First-principles data

Crystal & Case & Functional & Remark & Result \\
\hline
gaseous SbH2(SiMe3) & name: dihydrido(trimethylsilyl)antimony & ωB97M-V//ωB97X-D3(BJ) & not checked against measurements & vertical IP 8.48 eV; adiabatic ionization energy 7.81 eV \\
gaseous tBu-dad & name: 1,4-di-tert-butyl-1,4-diazabutadiene & r2SCAN-D4//ωB97X-D3(BJ) & this method's mean absolute error is over its lab check's limit & vertical IP 8.45 eV; adiabatic electron affinity (EA_a) 0.42 eV \\
gaseous SiN & name: silicon mononitride & r2SCAN-D4//ωB97X-D3(BJ) & not checked against measurements & vertical IP 10.30 eV; vertical electron affinity (VEA) 2.80 eV; vertical detachment energy of the anion 2.77 eV \\
gaseous SnH2(vinyl) & name: dihydrido(vinyl)tin & CCSD(T)//ωB97X-D3(BJ) & not checked against measurements & vertical IP 7.78 eV; adiabatic ionization energy 7.03 eV; vertical electron affinity (VEA) 1.27 eV; adiabatic electron affinity (EA_a) 1.91 eV; vertical detachment energy of the anion 2.41 eV \\
gaseous AlH2(NEtMe2) & name: (ethyldimethylamine)dihydridoaluminium & ωB97M-V//ωB97X-D3(BJ) & not checked against measurements & vertical IP 5.84 eV; adiabatic ionization energy 4.89 eV; adiabatic electron affinity (EA_a) 0.40 eV; vertical detachment energy of the anion 0.84 eV \\
gaseous SiF4(thf) & name: tetrafluoro(tetrahydrofuran)silicon & PBE0-D3(BJ)//ωB97X-D3(BJ) & not checked against measurements & vertical IP 10.72 eV; adiabatic ionization energy (AIE) with the cation as a loose complex of fragments 9.10 eV \\
gaseous SbHBr2 & name: dibromohydridoantimony & B2GP-PLYP-D3(BJ)//ωB97X-D3(BJ) & not checked against measurements & vertical IP 9.67 eV; adiabatic ionization energy (AIE) including structural rearrangement of the cation 8.99 eV; vertical electron affinity (VEA) 0.46 eV; adiabatic electron affinity (EA_a) 1.94 eV; vertical detachment energy of the anion 3.50 eV \\
gaseous LuMe2 & name: dimethyllutetium & CCSD(T)//ωB97X-D3(BJ) & not checked against measurements & vertical IP 5.98 eV; adiabatic ionization energy 5.96 eV; vertical electron affinity (VEA) 1.08 eV; adiabatic electron affinity (EA_a) 1.18 eV; vertical detachment energy of the anion 1.16 eV \\
gaseous Te(OMe)2 & name: dimethoxotellurium & ωB97M-V//ωB97X-D3(BJ) & not checked against measurements & vertical IP 8.27 eV; adiabatic ionization energy 7.97 eV; adiabatic electron affinity (EA_a) 1.16 eV; vertical detachment energy of the anion 2.79 eV \\
gaseous HfCl3I & name: trichloroiodohafnium & B2GP-PLYP-D3(BJ)//ωB97X-D3(BJ) & not checked against measurements & vertical IP 10.20 eV; adiabatic ionization energy 9.89 eV; adiabatic electron affinity (EA_a) 1.17 eV \\
gaseous InH2(OH) & name: dihydrido(hydroxo)indium & B2GP-PLYP-D3(BJ)//ωB97X-D3(BJ) & not checked against measurements & vertical IP 10.85 eV; adiabatic ionization energy 9.77 eV; adiabatic electron affinity (EA_a) 0.53 eV; vertical detachment energy of the anion 1.34 eV \\
gaseous MoF3Cl2 & name: dichlorotrifluoromolybdenum & ωB97M-V//ωB97X-D3(BJ) & not checked against measurements; unsure, as CCSD(T) disagrees & vertical IP 10.17 eV \\
gaseous SiCl2(NEtMe) & name: dichloro(ethylmethylamido)silicon & B2GP-PLYP-D3(BJ)//ωB97X-D3(BJ) & not checked against measurements & vertical IP 7.61 eV; adiabatic ionization energy 6.52 eV; vertical electron affinity (VEA) 1.07 eV; adiabatic electron affinity (EA_a) 2.20 eV; vertical detachment energy of the anion 3.19 eV \\
gaseous Si(CH2tBu)Cl3 & name: trichloro(neopentyl)silane & ωB97M-V//ωB97X-D3(BJ) & not checked against measurements & vertical IP 10.67 eV; adiabatic ionization energy 9.81 eV; vertical detachment energy of the anion 2.45 eV \\
gaseous Hf(OH)2 & name: dihydroxohafnium & PBE0-D3(BJ)//ωB97X-D3(BJ) & not checked against measurements & vertical IP 6.85 eV; adiabatic ionization energy 6.37 eV; adiabatic electron affinity (EA_a) 0.25 eV; vertical detachment energy of the anion 0.50 eV \\
gaseous TeO2Br2 & name: dibromodioxotellurium & CCSD(T)//ωB97X-D3(BJ) & not checked against measurements & vertical IP 11.44 eV; adiabatic ionization energy 10.81 eV; vertical electron affinity (VEA) 2.31 eV; adiabatic electron affinity (EA_a) 3.61 eV; vertical detachment energy of the anion 4.33 eV \\
gaseous SF6 & name: sulfur hexafluoride & CCSD(T)//ωB97X-D3(BJ) & not checked against measurements & vertical IP 15.78 eV; adiabatic ionization energy (AIE) with the cation as a loose complex of fragments 13.95 eV; vertical detachment energy of the anion 3.40 eV \\
gaseous InMe2(SiH3) & name: dimethyl(silyl)indium & ωB97M-V//ωB97X-D3(BJ) & not checked against measurements & vertical IP 8.86 eV; adiabatic ionization energy 7.98 eV; vertical electron affinity (VEA) 0.10 eV; adiabatic electron affinity (EA_a) 0.63 eV; vertical detachment energy of the anion 1.33 eV \\
gaseous IrCl4 & name: iridium tetrachloride & PBE0-D3(BJ)//ωB97X-D3(BJ) & not checked against measurements & vertical IP 10.59 eV; adiabatic ionization energy 9.33 eV; vertical electron affinity (VEA) 4.27 eV; adiabatic electron affinity (EA_a) 4.41 eV; vertical detachment energy of the anion 4.53 eV \\
gaseous Ta(SiH3)Cl4 & name: tetrachloro(silyl)tantalum & ωB97M-V//ωB97X-D3(BJ) & not checked against measurements & vertical IP 9.61 eV; adiabatic ionization energy (AIE) including structural rearrangement of the cation 7.87 eV; vertical electron affinity (VEA) 2.05 eV; adiabatic electron affinity (EA_a) 2.50 eV; vertical detachment energy of the anion 2.93 eV \\
gaseous MoCl3 & name: molybdenum trichloride & ωB97M-V//ωB97X-D3(BJ) & not checked against measurements & vertical IP 9.31 eV; adiabatic ionization energy 9.11 eV; vertical electron affinity (VEA) 1.77 eV; adiabatic electron affinity (EA_a) 2.52 eV; vertical detachment energy of the anion 3.15 eV \\
gaseous SiHFBrI & name: bromofluoroiodosilane & PBE0-D3(BJ)//ωB97X-D3(BJ) & - & vertical IP 9.99 eV; adiabatic ionization energy 9.76 eV \\
gaseous HfMe4 & name: tetramethylhafnium & PBE0-D3(BJ)//ωB97X-D3(BJ) & not checked against measurements & vertical IP 9.20 eV; adiabatic ionization energy 8.59 eV \\
gaseous Ru(EtCp)(CO) & name: carbonyl(ethylcyclopentadienyl)ruthenium & ωB97M-V//ωB97X-D3(BJ) & not checked against measurements & vertical IP 6.43 eV; adiabatic ionization energy 6.21 eV; vertical electron affinity (VEA) 0.82 eV; adiabatic electron affinity (EA_a) 1.06 eV; vertical detachment energy of the anion 1.26 eV \\
gaseous Ir(Me-amd)2 & name: bis(N,N'-dimethylacetamidinato)iridium & B2GP-PLYP-D3(BJ)//ωB97X-D3(BJ) & not checked against measurements & vertical IP 6.13 eV \\
gaseous Sn(NMe2)4 & name: tetrakis(dimethylamido)tin (TDMASn) & B2GP-PLYP-D3(BJ)//ωB97X-D3(BJ) & not checked against measurements & vertical IP 7.44 eV; adiabatic ionization energy 7.04 eV; adiabatic electron affinity (EA_a) 0.25 eV; vertical detachment energy of the anion 1.43 eV \\
gaseous BMe2(NSi2H6) & name: (disilylamino)dimethylborane & B2GP-PLYP-D3(BJ)//ωB97X-D3(BJ) & - & vertical IP 10.05 eV \\
gaseous MgMe(OH) & name: hydroxo(methyl)magnesium & PBE0-D3(BJ)//ωB97X-D3(BJ) & not checked against measurements & vertical IP 9.54 eV; adiabatic ionization energy 8.92 eV; adiabatic electron affinity (EA_a) 0.27 eV; vertical detachment energy of the anion 0.69 eV \\
gaseous SiH3(NsBu2) & name: (di-sec-butylamino)silane (DSBAS) & ωB97M-V//ωB97X-D3(BJ) & not checked against measurements & vertical IP 7.98 eV; adiabatic ionization energy 7.59 eV \\
gaseous Si(NMe2)2(OEt) & name: bis(dimethylamido)(ethoxo)silicon & ωB97M-V//ωB97X-D3(BJ) & not checked against measurements & vertical IP 6.65 eV; adiabatic ionization energy 5.10 eV; vertical electron affinity (VEA) 0.37 eV; adiabatic electron affinity (EA_a) 1.26 eV; vertical detachment energy of the anion 1.89 eV \\
gaseous W(CO)4 & name: tetracarbonyltungsten & PBE0-D3(BJ)//ωB97X-D3(BJ) & not checked against measurements & vertical IP 8.32 eV; adiabatic ionization energy 8.23 eV; vertical electron affinity (VEA) 1.85 eV; adiabatic electron affinity (EA_a) 2.03 eV; vertical detachment energy of the anion 2.12 eV \\
gaseous WF6(PMe3) & name: hexafluoro(trimethylphosphine)tungsten & r2SCAN-D4//ωB97X-D3(BJ) & not checked against measurements & vertical IP 9.89 eV; adiabatic ionization energy (AIE) with the cation as a loose complex of fragments 7.65 eV; vertical electron affinity (VEA) 1.06 eV; EA (adiabatic, anion made up of loosely associated fragments) 2.31 eV; vertical detachment energy of the anion (weakly bound fragments) 3.26 eV \\